DFT results

| formula | space group | theory | ΔH_f [eV/atom] |
|---|---|---|---|
| LiLu2In | Fm-3m | r2SCAN | -0.29 |